Relaxed structures from a DFT study of these cases:
- bulk polar (Pca21) Hf0.5Zr0.5O2; ordered alloy, stress-free
- bulk rock-salt TiN; stress-free
- a shorted capacitor of polar (Pca21) Hf0.5Zr0.5O2 (001) between N-ended TiN(111) electrodes; 8 cation planes thick, ordered alloy, rock-salt TiN strained to fit the film, abrupt single-domain model

They can include metastable forms, forms that only their symmetry keeps from distorting, and reference structures, such as a clean host or a free molecule. Many lattices were held, and may come from another functional. Learned potentials proposed many of the starting structures, and made any amorphous part.

A periodic stack of film and electrode (24 Hf, 60 N, 102 O, 50 Ti and 24 Zr atoms), relaxed in r2SCAN+rVV10 with its third lattice vector free:
260
Lattice="5.2453 0 0 0.0046 15.1053 0 2.6018 -0.4362 36.701" pbc="T T T"
Hf 5.132 4.897 0.016
Zr 2.576 7.755 0.03
O 0.7 6.723 0.425
O 0.684 1.668 0.505
O 3.317 1.09 0.57
O 3.393 6.024 0.633
O 0.715 11.712 0.578
O 3.24 11.184 0.931
O 1.398 9.06 1.113
O 3.982 13.722 1.126
O 4.007 3.644 1.237
O 1.395 4.054 1.226
O 4.008 8.771 1.244
O 1.334 14.152 1.164
Zr 2.736 0 2.409
Hf 5.398 2.618 2.439
Hf 5.407 7.709 2.362
Hf 5.377 12.666 2.408
Zr 2.828 5.027 2.509
Zr 2.71 10.005 2.551
O 4.538 0.944 3.12
O 1.897 1.679 3.13
O 4.6 5.985 3.121
O 1.931 6.75 3.056
O 4.493 11.043 3.248
O 1.82 11.715 3.204
O 3.868 3.602 3.725
O 1.215 4.018 3.712
O 3.829 8.628 3.738
O 1.147 9.028 3.705
O 3.797 13.705 3.664
O 1.162 14.071 3.682
Zr 2.43 2.636 4.995
Hf 5.072 4.962 4.983
Zr 2.42 7.663 4.992
Hf 5.03 10.012 5.005
Zr 2.416 12.709 4.971
Hf 5.045 15.028 4.955
O 3.286 0.91 5.644
O 3.27 5.919 5.589
O 0.65 1.634 5.663
O 0.653 6.674 5.67
O 3.27 10.981 5.681
O 0.66 11.7 5.728
O 3.997 3.602 6.242
O 1.352 4 6.239
O 1.346 9.038 6.241
O 4.001 13.671 6.232
O 1.353 14.08 6.229
O 3.981 8.627 6.26
Zr 2.76 -0.059 7.505
Hf 5.382 2.634 7.499
Zr 2.761 4.99 7.507
Hf 5.386 7.68 7.51
Zr 2.751 10.017 7.528
Hf 5.385 12.706 7.511
O 1.919 6.723 8.145
O 4.525 0.94 8.222
O 1.906 1.667 8.163
O 4.545 5.955 8.155
O 4.521 11.011 8.224
O 1.894 11.737 8.212
O 3.838 3.607 8.751
O 1.19 4.01 8.757
O 3.833 8.639 8.784
O 1.188 9.053 8.775
O 3.832 13.68 8.78
O 1.191 14.084 8.771
Hf 5.046 -0.077 10.042
Zr 2.44 2.639 10.016
Hf 5.045 4.981 10.02
Zr 2.405 7.663 10.049
Hf 5.033 9.992 10.046
Zr 2.426 12.692 10.052
O 3.239 5.903 10.608
O 3.292 0.918 10.734
O 5.926 1.624 10.731
O 5.86 6.713 10.661
O 3.277 10.97 10.719
O 5.892 11.703 10.761
O 3.992 3.588 11.275
O 1.36 4.001 11.271
O 3.978 8.624 11.322
O 1.315 9.048 11.306
O 4.003 13.668 11.325
O 1.362 14.072 11.304
Hf 5.403 2.655 12.511
Zr 2.767 5.033 12.535
Zr 2.769 -0.039 12.572
Hf 5.39 7.67 12.597
Zr 2.747 9.974 12.569
Hf 5.396 12.689 12.575
O 4.603 5.863 13.029
O 1.967 6.793 13.061
O 4.569 0.938 13.246
O 1.929 11.745 13.239
O 1.88 1.66 13.326
O 4.485 11.02 13.315
O 3.898 3.567 13.813
O 1.205 4.032 13.781
O 1.213 9.09 13.847
O 1.226 14.093 13.818
O 3.81 8.623 13.856
O 3.877 13.697 13.867
Zr 2.452 2.806 15.044
Hf 5.012 5.036 15.017
Hf 5.065 -0.054 15.052
Hf 4.983 9.915 15.096
Zr 2.438 12.66 15.081
Zr 2.325 7.624 15.169
O 3.101 5.714 15.318
O 5.624 6.907 15.302
O 3.399 1.066 15.647
O 5.942 11.67 15.663
O 3.496 11.184 16.087
O 6.152 1.514 16.155
O 1.221 4.08 16.28
O 1.289 13.981 16.313
O 3.829 8.646 16.389
O 1.202 9.171 16.395
O 3.917 13.872 16.392
O 3.956 3.598 16.472
Zr 2.499 0.231 17.309
O 1.96 6.872 17.297
Hf 5.075 12.441 17.381
Zr 2.764 5.116 17.485
Hf 5.349 7.749 17.599
Hf 5.537 2.786 17.678
O 4.584 5.884 17.869
Zr 2.686 9.853 17.881
O 3.917 1.527 18.364
O 6.484 11.351 18.421
O 3.653 11.694 18.616
O 6.457 1.195 18.721
O 1.891 3.628 18.676
O 4.254 9.057 18.844
O 5.951 13.747 18.792
O 3.301 14.273 18.917
O 1.391 8.701 18.952
Ti 2.234 12.712 19.384
Ti 4.899 0.114 19.592
N 4.727 4.252 20.002
Ti 2.599 1.972 20.147
Ti 5.496 9.376 20.405
N 4.913 4.956 20.825
N 4.371 1.547 20.856
N 1.795 0.477 21.141
N 1.996 6.665 21.248
N 4.719 11.061 21.231
N 2.07 12.62 21.248
O 2.124 3.293 21.296
N 4.686 7.963 21.27
N 2.08 9.628 21.274
N 4.648 14.124 21.32
Ti 2.92 8.018 22.033
Ti 2.964 10.966 22.102
Ti 5.473 12.496 22.106
Ti 2.839 14.353 22.132
Ti 5.385 0.71 22.228
Ti 5.728 6.63 22.169
Ti 2.002 3.533 23.075
N 3.798 0.48 23.602
N 6.296 1.925 23.618
N 6.313 5.163 23.578
N 3.816 6.632 23.649
N 6.454 8.002 23.612
N 3.703 9.62 23.64
N 6.467 11.19 23.637
N 3.865 12.605 23.569
N 6.491 14.151 23.578
N 3.79 3.55 23.672
Ti 4.603 4.992 24.611
Ti 4.632 8.062 24.635
Ti 1.979 9.528 24.579
Ti 2.053 0.621 24.696
Ti 4.576 2.13 24.703
Ti 2.053 6.459 24.721
Ti 4.694 11.088 24.677
Ti 2.092 12.63 24.705
Ti 4.726 14.133 24.785
N 5.538 6.585 25.932
N 2.922 8.098 25.917
N 5.561 9.606 25.913
N 2.955 11.132 25.938
N 5.583 12.62 25.945
N 5.562 0.535 25.96
N 2.95 1.977 26.005
N 5.447 3.574 25.968
N 2.94 5.129 25.998
N 2.965 14.134 25.964
Ti 6.412 2.067 27.085
Ti 3.701 3.584 27.109
Ti 6.401 5.022 27.079
Ti 6.423 8.107 27.134
Ti 3.769 9.595 27.129
Ti 6.447 11.129 27.129
Ti 3.835 0.529 27.182
Ti 3.847 6.609 27.159
Ti 3.878 12.616 27.171
Ti 6.507 14.129 27.164
N 2.078 0.556 28.35
N 4.673 2.055 28.344
N 4.657 5.077 28.349
N 2.032 6.592 28.347
N 2.066 9.605 28.349
N 4.708 11.103 28.334
N 2.044 3.573 28.364
N 4.659 8.102 28.351
N 2.101 12.621 28.386
N 4.718 14.123 28.385
Ti 5.552 9.597 29.517
Ti 5.569 3.594 29.591
Ti 5.555 6.613 29.591
Ti 2.92 8.111 29.58
Ti 2.92 11.116 29.633
Ti 5.561 0.538 29.658
Ti 2.89 2.098 29.665
Ti 2.905 5.069 29.657
Ti 5.656 12.661 29.756
Ti 3.026 14.098 29.763
N 6.386 1.996 30.614
N 3.869 3.586 30.64
N 6.4 5.156 30.63
N 6.427 11.065 30.641
N 3.91 12.534 30.589
N 6.532 14.214 30.589
N 3.784 0.607 30.655
N 3.777 6.584 30.709
N 6.409 8.095 30.687
N 3.773 9.61 30.708
Ti 4.73 2.022 32.222
Ti 4.692 4.997 32.238
Ti 4.658 8.119 32.202
Ti 7.287 9.675 32.219
Ti 4.653 11.253 32.213
Ti 7.331 0.398 32.267
Ti 7.289 6.534 32.259
N 5.609 3.532 32.92
N 5.524 9.68 32.887
N 2.985 1.931 33.021
N 5.531 6.566 32.968
N 2.912 8.112 32.961
N 5.592 12.686 33.026
N 5.61 0.598 33.126
N 2.936 5.066 33.097
N 2.966 11.111 33.12
N 2.951 14.09 33.065
Ti 7.433 3.454 33.766
Ti 4.752 14.144 33.803
Ti 7.302 12.571 33.929
O 6.114 13.925 35.317
O 3.635 3.47 35.387
O 6.39 3.471 35.428
O 6.5 11.378 35.368
O 3.54 13.364 35.359
O 6.111 8.484 35.486
Hf 7.199 9.872 36.51
Zr 5.061 12.374 36.544
Zr 5.037 2.438 36.564
Hf 7.605 14.605 36.653

A periodic stack of film and electrode (24 Hf, 60 N, 102 O, 50 Ti and 24 Zr atoms), relaxed in r2SCAN+rVV10 with its third lattice vector free:
260
Lattice="5.2453 0 0 0.0046 15.1053 0 -0.1326 0.1751 35.5558" pbc="T T T"
Zr 2.306 12.614 0.039
Hf 4.917 14.959 0.06
O 0.628 1.582 0.539
O 3.376 11.039 0.54
O 0.768 6.606 0.707
O 3.291 0.927 0.757
O 3.353 5.974 0.759
O 0.745 11.508 0.989
O 1.441 8.978 1.125
O 3.988 3.558 1.195
O 1.348 3.936 1.209
O 4.09 8.644 1.153
O 1.254 14.035 1.179
O 3.923 13.573 1.268
Hf 0.117 2.588 2.47
Zr 2.744 4.952 2.509
Hf 0.147 7.604 2.465
Zr 2.739 10.031 2.47
Hf 0.114 12.666 2.595
Zr 2.74 15.027 2.55
O 4.518 0.883 3.189
O 1.862 1.628 3.162
O 4.522 5.943 3.213
O 1.884 6.654 3.201
O 4.466 10.994 3.239
O 1.906 11.71 3.258
O 3.818 3.559 3.733
O 1.158 3.962 3.742
O 3.791 8.627 3.703
O 1.159 9.03 3.687
O 3.816 13.657 3.801
O 1.181 14.062 3.772
Zr 2.402 2.606 5.038
Hf 5.034 4.937 5.03
Zr 2.415 7.633 5.021
Hf 5.027 9.964 5.02
Zr 2.419 12.665 5.092
Hf 5.033 15.015 5.061
O 3.254 0.871 5.679
O 0.632 1.624 5.715
O 3.266 5.906 5.683
O 0.639 6.649 5.707
O 3.279 10.943 5.723
O 0.624 11.687 5.717
O 3.976 3.563 6.282
O 1.334 3.983 6.283
O 3.985 8.594 6.268
O 1.339 9.016 6.258
O 3.983 13.647 6.317
O 1.331 14.055 6.307
Hf 0.133 7.641 7.546
Hf 0.129 2.617 7.565
Zr 2.756 4.951 7.567
Zr 2.752 9.983 7.566
Hf 0.127 12.681 7.576
Zr 2.752 15.03 7.584
O 4.535 0.89 8.222
O 1.905 1.663 8.197
O 4.536 5.923 8.218
O 1.908 6.691 8.188
O 4.531 10.962 8.237
O 1.907 11.727 8.197
O 3.834 3.565 8.819
O 1.19 3.993 8.82
O 3.833 8.599 8.806
O 1.184 9.022 8.804
O 3.834 13.642 8.831
O 1.187 14.061 8.834
Zr 2.406 2.602 10.102
Hf 5.028 4.931 10.086
Zr 2.412 7.623 10.08
Hf 5.031 9.97 10.076
Zr 2.408 12.68 10.094
Hf 5.027 15.018 10.096
O 3.228 0.836 10.686
O 0.606 1.657 10.706
O 3.239 5.871 10.683
O 0.612 6.677 10.705
O 3.239 10.917 10.691
O 0.621 11.708 10.728
O 3.973 8.585 11.339
O 1.321 9.02 11.333
O 3.966 3.549 11.357
O 1.317 3.999 11.356
O 3.961 13.625 11.36
O 1.323 14.063 11.365
Hf 0.155 2.616 12.609
Zr 2.772 4.945 12.614
Hf 0.146 7.617 12.583
Zr 2.748 9.983 12.572
Hf 0.139 12.692 12.592
Zr 2.768 15.037 12.629
O 4.619 0.803 13.114
O 1.987 1.748 13.098
O 4.603 5.839 13.13
O 1.979 6.757 13.106
O 4.577 10.895 13.135
O 1.932 11.75 13.195
O 3.896 3.532 13.896
O 1.239 4.032 13.901
O 3.851 8.564 13.866
O 1.238 9.041 13.872
O 3.871 13.587 13.9
O 1.213 14.064 13.894
Hf 5.002 9.97 14.987
Zr 2.415 2.625 15.096
Hf 5.015 4.958 15.1
Zr 2.398 7.594 15.074
Zr 2.377 12.67 15.115
Hf 5.012 15.05 15.066
O 3.084 0.684 15.302
O 0.439 6.895 15.332
O 0.47 1.853 15.353
O 3.083 5.701 15.354
O 3.148 10.793 15.466
O 0.427 11.819 15.534
O 3.893 13.573 16.446
O 1.257 14.167 16.411
O 3.911 3.524 16.46
O 1.263 4.099 16.469
O 3.893 8.633 16.462
O 1.142 9.183 16.464
O 4.719 0.646 17.342
O 2.074 6.951 17.327
Hf 0.154 7.525 17.341
O 2.118 1.906 17.35
Hf 0.19 2.468 17.353
O 4.687 5.71 17.388
Zr 2.669 10.124 17.391
O 2.048 12 17.421
Hf 0.182 12.669 17.431
Zr 2.804 15.184 17.364
Zr 2.787 5.105 17.465
O 4.498 10.931 18.002
N 3.267 9.256 19.521
N 0.726 13.882 19.53
N 3.26 0.309 19.626
N 0.653 1.862 19.613
N 3.367 3.379 19.556
N 0.789 4.821 19.605
N 0.637 7.851 19.575
N 3.324 6.3 19.66
N 0.983 10.868 19.652
N 3.391 12.494 19.679
Ti 4.325 10.842 19.941
Ti 1.524 0.307 20.471
Ti 4.158 1.842 20.453
Ti 1.607 3.34 20.469
Ti 4.249 4.841 20.497
Ti 1.575 6.345 20.458
Ti 4.172 7.85 20.498
Ti 1.678 12.397 20.528
Ti 4.233 13.913 20.511
Ti 1.588 9.356 20.555
N 5.074 9.368 21.835
N 5.091 0.32 21.858
N 2.472 1.835 21.855
N 5.095 3.338 21.865
N 2.478 4.837 21.874
N 5.105 6.341 21.871
N 2.467 7.856 21.873
N 2.466 10.874 21.905
N 5.136 12.415 21.876
N 2.469 13.926 21.879
Ti 3.378 9.407 23.03
Ti 0.683 10.909 23.034
Ti 3.358 0.317 23.06
Ti 0.707 1.839 23.075
Ti 3.339 3.326 23.064
Ti 0.739 4.855 23.057
Ti 3.326 6.373 23.077
Ti 0.725 7.851 23.088
Ti 3.342 12.377 23.068
Ti 0.743 13.902 23.057
N 4.23 1.825 24.246
N 1.599 3.337 24.243
N 1.596 12.389 24.249
N 4.224 13.904 24.246
N 1.599 0.313 24.254
N 4.226 4.845 24.251
N 1.597 6.361 24.254
N 4.208 7.882 24.255
N 1.589 9.38 24.263
N 4.215 10.877 24.259
Ti 5.056 0.298 25.442
Ti 2.517 1.845 25.426
Ti 5.123 3.303 25.448
Ti 2.434 4.853 25.417
Ti 5.107 6.378 25.427
Ti 5.105 12.393 25.437
Ti 2.482 13.88 25.435
Ti 2.481 7.857 25.461
Ti 5.064 9.375 25.48
Ti 2.459 10.876 25.452
N 3.351 3.329 26.642
N 0.721 4.845 26.627
N 3.346 6.369 26.645
N 0.723 13.896 26.625
N 3.366 0.295 26.656
N 0.713 1.842 26.652
N 0.71 7.872 26.695
N 3.342 9.378 26.716
N 0.718 10.872 26.691
N 3.335 12.401 26.666
Ti 1.636 0.397 27.831
Ti 4.16 4.819 27.843
Ti 1.582 6.294 27.969
Ti 4.246 10.93 28.037
Ti 1.561 12.429 27.971
Ti 4.235 1.842 28.146
Ti 1.609 3.33 28.067
Ti 4.262 7.816 28.086
Ti 1.651 9.373 28.057
Ti 4.188 13.935 28.073
N 2.48 1.818 28.826
N 2.459 4.868 28.849
N -0.094 0.284 28.898
N 5.086 3.411 28.935
N 5.08 6.272 28.94
N 2.492 7.793 28.942
N 2.48 10.933 28.95
N 5.095 12.434 28.915
N 2.409 13.921 28.936
N 5.108 9.382 28.997
Ti 1.05 14.485 30.446
Ti -0.049 4.848 30.563
Ti 2.559 7.033 30.853
Ti 2.577 11.723 30.88
Ti 5.092 9.45 31.021
O 1.549 0.706 31.396
N 1.205 8.177 31.509
N 4.567 13.944 31.487
N 1.288 5.543 31.568
N 3.886 5.604 31.559
N 3.82 8.195 31.717
N 1.271 10.692 31.664
N 1.717 13.2 31.713
N 5.06 3.028 31.831
O 3.919 14.925 31.799
N 3.94 10.932 31.857
Ti -0.015 6.86 32.538
Ti 0.209 12.155 32.482
N 4.996 2.262 32.614
Ti 2.397 9.367 32.76
Ti 2.159 15.096 33.163
Ti 2.553 5.201 33.313
O 1.802 6.822 33.712
O 2.505 1.582 33.784
O 4.301 6.443 34.019
O 0.624 14.601 33.994
O 1.004 9.168 34.065
O 0.66 11.821 34.14
O 3.634 4.015 34.245
O 1.155 4.304 34.182
O 3.519 9.268 34.221
O 3.256 13.997 34.281
Zr 2.324 2.802 35.46
Hf 4.951 5.096 35.55
Zr 2.387 7.822 35.495
Hf 5.053 10.124 35.473
